Calculated properties

Task: estimate the PET-MAD-S 1.6 (machine-learned potential) result for orthorhombic Ba2 Pb1 Sr2 Te5 [#38].
Answer: formation energy per atom -1.77 eV per atom

Q: What does optPBE-vdW give for an ultrathin sheet of monoclinic Co1 Pt1 Se4 [#10] (1-layer)?
A: The formation energy per atom is -0.19 eV per atom.

Task: estimate the hybrid DFT (HSE06) result for tetragonal Ni5 Pt4 [#139] (remark: doubtful: it includes the strain energy of another functional's geometry).
Answer: formation energy per atom -0.24 eV per atom

Q: What does hybrid DFT (HSE06) give for hexagonal O4 P1 Tl3 [#173]?
A: The formation energy per atom is -1.62 eV per atom.